DFT results

a single Cu adatom on Ta(110) with Pb in a quarter of its top layer | transition-state theory on r2SCAN+rVV10 (remark: not checked against measurements; the added element's arrangement is assumed) | jump rate per path along the easiest diffusion direction at 25 °C 0.0048 s⁻¹ | jump rate per path along the easiest diffusion direction at 100 °C 4.5 s⁻¹ | jump rate per path along the easiest diffusion direction at 250 °C 11000 s⁻¹ | jump rate per path along the easiest diffusion direction at 400 °C 800000 s⁻¹
single molybdenum adatom on Ru(0001) whose surface layer is a quarter Sb | transition-state theory on r2SCAN+rVV10 with PBEsol's prefactor (remark: not checked against measurements; the program warned about an electronic state; the slab's magnetism may be an artefact; the added element's arrangement is assumed) | jump rate per path along the easiest diffusion direction at 25 °C 5.7e-07 s⁻¹ | jump rate per path along the easiest diffusion direction at 100 °C 0.0033 s⁻¹ | jump rate per path along the easiest diffusion direction at 250 °C 65 s⁻¹ | jump rate per path along the easiest diffusion direction at 400 °C 16000 s⁻¹
iridium adatom on copper (100) | transition-state theory on RPBE with r2SCAN+rVV10's prefactor (remark: the same calculation in r2SCAN+rVV10 missed its lab check on barriers) | jump rate per path along the easiest diffusion direction at 25 °C 7e-07 s⁻¹ | jump rate per path along the easiest diffusion direction at 100 °C 0.0039 s⁻¹ | jump rate per path along the easiest diffusion direction at 250 °C 73 s⁻¹ | jump rate per path along the easiest diffusion direction at 400 °C 17000 s⁻¹
single Nb adatom on 1 ML pseudomorphic Nb/W(110) | transition-state theory on RPBE with r2SCAN+rVV10's prefactor (remark: not checked against measurements; the added element's arrangement is assumed) | jump rate per path along the easiest diffusion direction at 25 °C 2.1e+07 s⁻¹ | jump rate per path along the easiest diffusion direction at 100 °C 2.1e+08 s⁻¹ | jump rate per path along the easiest diffusion direction at 250 °C 2.9e+09 s⁻¹ | jump rate per path along the easiest diffusion direction at 400 °C 1.2e+10 s⁻¹
single Cu adatom on 1 ML pseudomorphic Ag/Mo(110) | transition-state theory on r2SCAN+rVV10 (remark: not checked against measurements; the clean slab's structure differs between functionals; the added element's arrangement is assumed) | jump rate per path along the easiest diffusion direction at 25 °C 3.6e+07 s⁻¹ | jump rate per path along the easiest diffusion direction at 100 °C 3.3e+08 s⁻¹ | jump rate per path along the easiest diffusion direction at 250 °C 4.2e+09 s⁻¹ | jump rate per path along the easiest diffusion direction at 400 °C 1.7e+10 s⁻¹